First-principles data

compound & system & functional & remark & result \\
\hline
bare Ir(111) & reaction HfCp(NMe2)3 → Hf(NMe2)3* + C5H5* (HfCp(NMe2)3 = (cyclopentadienyl)tris(dimethylamido)hafnium), 1.02 nm² cell & optB88-vdW//r2SCAN+rVV10 & r2SCAN+rVV10 missed its lab check on barriers; crowded by its periodic images; the adsorbed molecule has a nearly broken bond & reaction barrier from the adsorbed state 1.65 eV \\
(0001) facet of wurtzite-type ZnO bearing 5.6 bridging hydroxyl (OH) groups per square nanometer & reaction MoO2Cl2 → MoO2Cl* + Cl* at a full inhibitor layer of (dimethylamino)trimethylsilane (bound by SiMe3(NMe2) + H* → SiC3H9* + C2H7N; 2.8 per nm²), less one molecule per cell,, 1.44 nm² cell, gas at 10 Pa & transition-state theory on optB88-vdW//r2SCAN+rVV10 & not checked against measurements; the polar slab has an unscreened field; the product can fall back, so it assumes a further step that takes 1 s; with estimated vibrations & log10 of the net rate per site in s⁻¹ at 250 °C, ignoring competing reactions 3.0; log10 of the net rate per site in s⁻¹ at 400 °C, ignoring competing reactions 2.6; log10 of the net rate per site in s⁻¹ at 550 °C, ignoring competing reactions 1.0 \\
amorphous HfO2 with 6.7 OH/nm² & reaction [CH3S]* + HfCl4 → Cl* + [CH3S]HfCl3 at a full inhibitor layer of methanethiol (bound by MeSH + OH* → CH3S* + H2O; 3.3 per nm²), 1.19 nm² cell & HSE06-D3(BJ)//r2SCAN+rVV10 & not checked against measurements; in the adsorbed product the ligand only bridges to the surface; one patch of a glass that a learned potential made & ΔE_rxn (separated reactants → adsorbed products) -1.37 eV \\
bare tungsten(110) & reaction Mo(cht)(CO)3 → C10H7MoO3* + H* (by C-H scission; Mo(cht)(CO)3 = tricarbonyl(cycloheptatriene)molybdenum) at a full inhibitor layer of aniline (bound by aniline → C6H6N* + ½ H2; 2.7 per nm²), 1.48 nm² cell, gas at 10 Pa & transition-state theory on optB88-vdW//r2SCAN+rVV10 & not checked against measurements; from a constrained structure, not a true saddle; with estimated vibrations & log10[k(250 °C)/s⁻¹] for the adsorbed precursor state reacting -1.8 \\
amorphous Al2O3 with 7.2 OH/nm² & reaction O-H* + ZnEt2 → O-ZnEt* + C2H6 (ZnEt2 = diethylzinc) at a full inhibitor layer of aniline (bound by aniline + OH* → C6H6N* + H2O; 4.5 per nm²), less one molecule per cell,, 1.11 nm² cell & r2SCAN+rVV10 & not checked against measurements; one patch of a glass that a learned potential made; the slab has a lower form & ETS relative to the separated reactants 0.22 eV; change in transition-state energy on inhibition, inhibited minus uninhibited, most favourable site on each surface 0.92 eV; ΔE_rxn (separated reactants → adsorbed products) -1.35 eV; overall energy change of reaction from isolated reactants to isolated products -1.52 eV \\
amorphous SiO2 with 4.1 OH/nm² & bis(ethylcyclopentadienyl)ruthenium adsorbed on a full inhibitor layer of (dimethylamino)dimethyl(3,3,3-trifluoropropyl)silane (bound by SiMe2(C2H4CF3)(NMe2) + H* → SiC5H10F3* + C2H7N; 2.1 per nm²), less one molecule per cell,, 1.45 nm² cell & rev-vdW-DF2//r2SCAN+rVV10 & not checked against measurements; one patch of a glass that a learned potential made; the slab has a lower form & adsorption energy of the intact molecule, negative when bound -1.04 eV \\
bare TiN(100) slab & Mo(CO)6 adsorbed on a full inhibitor layer of butylamine (bound by BuNH2 → C4H10N* + ½ H2; 5.6 per nm²), 1.78 nm² cell, gas at 10 Pa & transition-state theory on r2SCAN+rVV10 & not checked against measurements; its electronic state is in doubt; with estimated vibrations & log10 of the fractional coverage of physisorbed or chemisorbed intact molecules in equilibrium with the gas at 250 °C, not counting reactions -10.3 \\
pristine cubic TaN(100), distorted & reaction Hf(NMe2)4 → C8H23HfN4* + H* (by C-H scission, on the surface's metal atoms; Hf(NMe2)4 = tetrakis(dimethylamido)hafnium) at a full inhibitor layer of 3-hexyne (bound by hexyne → C6H9* + ½ H2; 3.2 per nm²), less one molecule per cell,, 1.54 nm² cell & rev-vdW-DF2//r2SCAN+rVV10 & not checked against measurements; its electronic state is in doubt; the ideal slab's distortion is peculiar to this cell & ΔE_rxn (separated reactants → adsorbed products) -0.57 eV \\
bare copper(111) & reaction AlHMe2 → AlHMe* + Me* (AlHMe2 = hydridodimethylaluminium) at a full inhibitor layer of butanethiol (bound by BuSH → C4H9S* + ½ H2; 6.1 per nm²), 1.48 nm² cell, gas at 10 Pa & transition-state theory on r2SCAN+rVV10 & not checked against measurements; from a constrained structure, not a true saddle; the inhibitors move aside, over an unknown barrier; the top may be a constrained point on the way into the layer; with estimated vibrations & base-10 logarithm of the Arrhenius A factor for reaction from the adsorbed precursor state in s⁻¹ at 250 °C 12.1; log10[k(250 °C)/s⁻¹] for the adsorbed precursor state reacting -6.1 \\
amorphous Ta2O5 carrying chemisorbed O-MoO2(acac)* (from MoO2(acac)2 + O-H*, Hacac eliminated), 4.7 OH per nm² & reaction MoO2(acac)* + H2 → MoHO2* + Hacac, 1.27 nm² cell & r2SCAN+rVV10 & one patch of a glass that a learned potential made; the precursor's own reaction is doubtful; the reference surface relaxed to a lower form; the slab has a lower form & Bader partial charge on the reacting Mo atom in the transition-state structure 2.69 e \\
bare ruthenium(0001) & reaction Co(iPr-amd)2 → C16H33CoN4* + H* (by C-H scission; Co(iPr-amd)2 = bis(N,N'-diisopropylacetamidinato)cobalt), 1.57 nm² cell, gas at 10 Pa & transition-state theory on optB88-vdW//r2SCAN+rVV10 & r2SCAN+rVV10 missed its lab check on sticking probabilities; assumes that the H is carried off; the adsorbed molecule has a nearly broken bond & log10 of the net rate per site in s⁻¹ at 150 °C, ignoring competing reactions 4.1; log10 of the net rate per site in s⁻¹ at 250 °C, ignoring competing reactions 4.1; log10 of the net rate per site in s⁻¹ at 350 °C, ignoring competing reactions 4.1; log10 of the net rate per site in s⁻¹ at 450 °C, ignoring competing reactions 4.0 \\
bare molybdenum(110) & reaction Al(iBu)3 → Al(iBu)2* + iBu* (Al(iBu)3 = triisobutylaluminium) at a full inhibitor layer of aniline (bound by aniline → C6H6N* + ½ H2; 2.6 per nm²), 1.54 nm² cell & rev-vdW-DF2//r2SCAN+rVV10 & not checked against measurements; from a constrained structure, not a true saddle & ETS relative to the separated reactants 3.03 eV; reaction barrier from the adsorbed state 4.03 eV; change in transition-state energy on inhibition, inhibited minus uninhibited, most favourable site on each surface 5.57 eV \\
Si(100)-(2×1), with one NH2 and one H on each dimer, and every NH2 on the same side of the row & reaction Mo(CO)6 → Mo(CO)5* + CO, 1.18 nm² cell & ωB97M-V//r2SCAN+rVV10 & not checked against measurements & ΔE_rxn (separated reactants → adsorbed products) 0.01 eV; overall energy change of reaction from isolated reactants to isolated products 0.16 eV; energy cost of desorbing the volatile by-product 0.16 eV \\